Compound & Symmetry & Case & Theory & Remark & log10 permeability in atoms/(m·s) at 100 °C & log10 permeability in atoms/(m·s) at 400 °C & log10 permeability in atoms/(m·s) at 800 °C \\
\hline
nickel monosilicide & Pnma & O hopping between interstitial positions, along the fastest direction [010], p(O$_{2}$) = 1 bar, assuming a dilute solution and no compound formation & RPBE + harmonic transition-state theory on rescaled r²SCAN geometries and vibrations & not checked against measurements & 6.6 & 11.5 & 13.7 \\